Simulation summary

We ran r²SCAN-D4//ωB97X-D3(BJ) on the TaF + F⁻ channel of DEA to gaseous TaF2 (remark: not checked against measurements; a ground state's spin is unsure) and found that its thermochemical threshold at 0 K is 3.68 eV.

When the gas-phase EI fragmentation FeI(CO) + e⁻ → [Fe(CO)]⁺ + I + 2e⁻ is calculated with ωB97M-V//ωB97X-D3(BJ) (remark: not checked against measurements; unsure, as CCSD(T) disagrees), the thermochemical threshold at 0 K is 10.03 eV.

We ran CCSD(T)//ωB97X-D3(BJ) on the gas-phase dissociative electron attachment e⁻ + C2HF → C2F⁻ + H (parent molecule: fluoroacetylene) (remark: not checked against measurements) and found that its thermochemical threshold at 0 K is 2.49 eV.

When the gas-phase ion-pair formation e⁻ + SnCl2(OEt) → SnCl(OEt)⁺ + Cl⁻ + e⁻ is calculated with r²SCAN-D4//ωB97X-D3(BJ) (remark: not checked against measurements), the thermochemical threshold at 0 K is 7.46 eV.

We ran PBE0-D3(BJ)//ωB97X-D3(BJ) on the Cl-loss channel forming CHI2⁻ in DEA to gaseous CHClI2 (remark: not checked against measurements) and found that its thermochemical threshold at 0 K is 1.27 eV.

We ran ωB97M-V//ωB97X-D3(BJ) on the gas-phase dissociative ionization e⁻ + GeHBr3 → GeHBr2⁺ + Br + 2 e⁻ (remark: not checked against measurements) and found that its thermochemical threshold at 0 K is 11.13 eV.

We ran PBE0-D3(BJ)//ωB97X-D3(BJ) on the gas-phase ion-pair formation e⁻ + CH2(SiMe3)2 → CH2SiMe3⁻ + SiMe3⁺ + e⁻ (parent molecule: bis(trimethylsilyl)methane) (remark: not checked against measurements) and found that its thermochemical threshold at 0 K is 9.30 eV.

We ran PBE0-D3(BJ)//ωB97X-D3(BJ) on the gas-phase dissociative electron attachment e⁻ + TeMe(vinyl) → TeMe + C2H3⁻ (remark: not checked against measurements) and found that its thermochemical threshold at 0 K is 2.10 eV.

We ran ωB97M-V//ωB97X-D3(BJ) on the gas-phase dissociative electron attachment e⁻ + AlBr3(OMe2) → AlBr2(OMe2)⁻ + Br (remark: not checked against measurements) and found that its thermochemical threshold at 0 K is 2.75 eV.

We ran CCSD(T)//ωB97X-D3(BJ) on the gas-phase dissociative electron attachment e⁻ + GeMe2F2 → GeMe2F⁻ + F (remark: not checked against measurements) and found that its thermochemical threshold at 0 K is 4.03 eV.

When the gas-phase dissociative electron attachment e⁻ + SnH(OMe)2 → SnH(OMe)⁻ + OCH3 is calculated with B2GP-PLYP-D3(BJ)//ωB97X-D3(BJ) (remark: not checked against measurements), the thermochemical threshold at 0 K is 0.91 eV.

We ran B2GP-PLYP-D3(BJ)//ωB97X-D3(BJ) on the gas-phase EI fragmentation AlH2(NH2) + e⁻ → [AlH(NH2)]⁺ + H + 2e⁻ (remark: not checked against measurements) and found that its thermochemical threshold at 0 K is 10.39 eV.

We ran PBE0-D3(BJ)//ωB97X-D3(BJ) on fragmentation of a free WBr molecule into the W⁻ anion and atomic bromine upon electron capture (remark: not checked against measurements) and found that its thermochemical threshold at 0 K is 2.82 eV.

We ran PBE0-D3(BJ)//ωB97X-D3(BJ) on the gas-phase dissociative ionization e⁻ + Si(GeH3)(OMe)3 → Si(GeH3)(OMe)2 + OCH3⁺ (rearranged) + 2 e⁻ (remark: not checked against measurements) and found that its thermochemical threshold at 0 K is 12.11 eV.

We ran PBE0-D3(BJ)//ωB97X-D3(BJ) on the gas-phase dissociative ionization e⁻ + InBr3(py) → InBr3⁺ + pyridine + 2 e⁻ (py: pyridine) (remark: not checked against measurements) and found that its thermochemical threshold at 0 K is 11.33 eV.

When the gas-phase dissociative electron attachment e⁻ + Pt(OH) → Pt + OH⁻ is calculated with CCSD(T)//ωB97X-D3(BJ) (remark: not checked against measurements; a ground state's spin is unsure), the thermochemical threshold at 0 K is 1.29 eV.

When the gas-phase dissociative ionization e⁻ + ZnMe(NC4H8) → Zn(NC4H8)⁺ + CH3 + 2 e⁻ (ligand: pyrrolidino) is calculated with r²SCAN-D4//ωB97X-D3(BJ) (remark: not checked against measurements), the thermochemical threshold at 0 K is 9.89 eV.

We ran PBE0-D3(BJ)//ωB97X-D3(BJ) on the gas-phase dissociative ionization e⁻ + Hf(OMe)3 → Hf(OMe)2 + OCH3⁺ (rearranged) + 2 e⁻ (remark: not checked against measurements) and found that its thermochemical threshold at 0 K is 12.21 eV.

We ran B2GP-PLYP-D3(BJ)//ωB97X-D3(BJ) on dissociative electron attachment to gas-phase GaH3(NH3) giving GaH2(NH3)⁻ (a weakly bound complex of fragments) + H (remark: not checked against measurements) and found that its thermochemical threshold at 0 K is 2.87 eV.

When the gas-phase dissociative ionization e⁻ + CH2NHMe → CH3NHCH⁺ + H + 2 e⁻ (parent molecule: methylaminomethyl radical) is calculated with CCSD(T)//ωB97X-D3(BJ) (remark: not checked against measurements), the thermochemical threshold at 0 K is 10.79 eV.

We ran CCSD(T)//ωB97X-D3(BJ) on the reaction SiF(NH2)2(g) + e⁻ → SiF(NH2)⁺(g) + NH2⁻(g) + e⁻ (remark: not checked against measurements) and found that its thermochemical threshold at 0 K is 11.09 eV.

When the gas-phase ion-pair formation e⁻ + dmamp → (CH3)2NCH2C(CH3)2⁺ (rearranged) + O⁻ + e⁻ (parent molecule: 1-dimethylamino-2-methyl-2-propoxyl radical) is calculated with ωB97M-V//ωB97X-D3(BJ) (remark: not checked against measurements), the thermochemical threshold at 0 K is 7.90 eV.

We ran PBE0-D3(BJ)//ωB97X-D3(BJ) on the gas-phase dissociative electron attachment e⁻ + SnMeI → SnMe + I⁻ (remark: not checked against measurements) and found that its thermochemical threshold at 0 K is -0.12 eV.

When the gas-phase dissociative ionization e⁻ + TiCp(NH2) → Ti(NH2)⁺ + Cp + 2 e⁻ is calculated with B2GP-PLYP-D3(BJ)//ωB97X-D3(BJ) (remark: not checked against measurements), the thermochemical threshold at 0 K is 10.73 eV.

We ran PBE0-D3(BJ)//ωB97X-D3(BJ) on the H-loss channel forming SeH⁻ in DEA to gaseous H2Se (remark: not checked against measurements) and found that its thermochemical threshold at 0 K is 1.14 eV.

When the electron-induced heterolytic cleavage C2H5Br → C2H5⁺ + Br⁻ in the gas phase (parent molecule: bromoethane) is calculated with PBE0-D3(BJ)//ωB97X-D3(BJ) (remark: not checked against measurements), the thermochemical threshold at 0 K is 7.83 eV.

We ran ωB97M-V//ωB97X-D3(BJ) on the gas-phase ion-pair formation e⁻ + CoCl2(OMe2) → CoCl(OMe2)⁺ + Cl⁻ + e⁻ (remark: not checked against measurements) and found that its thermochemical threshold at 0 K is 7.40 eV.

When the gas-phase dissociative ionization e⁻ + Mg(CF3)Cl → Mg(CF3) + Cl⁺ + 2 e⁻ is calculated with CCSD(T)//ωB97X-D3(BJ) (remark: not checked against measurements), the thermochemical threshold at 0 K is 17.65 eV.

When the gas-phase dissociative electron attachment e⁻ + SbH2(SMe) → SbH(SMe) + H⁻ is calculated with ωB97M-V//ωB97X-D3(BJ) (remark: not checked against measurements), the thermochemical threshold at 0 K is 1.89 eV.

When the electron-induced heterolytic cleavage SnH2Br → SnHBr⁺ + H⁻ in the gas phase is calculated with B2GP-PLYP-D3(BJ)//ωB97X-D3(BJ) (remark: not checked against measurements), the thermochemical threshold at 0 K is 9.88 eV.

When the gas-phase ion-pair formation e⁻ + RuBr3 → RuBr2⁺ + Br⁻ + e⁻ is calculated with B2GP-PLYP-D3(BJ)//ωB97X-D3(BJ) (remark: not checked against measurements; a ground state's spin is unsure), the thermochemical threshold at 0 K is 8.08 eV.

When electron-attachment-induced dissociation of gaseous GeBr into Br⁻ and a neutral germanium atom is calculated with CCSD(T)//ωB97X-D3(BJ) (remark: not checked against measurements; an atom's spin-orbit lowering may be too small), the thermochemical threshold at 0 K is 0.15 eV.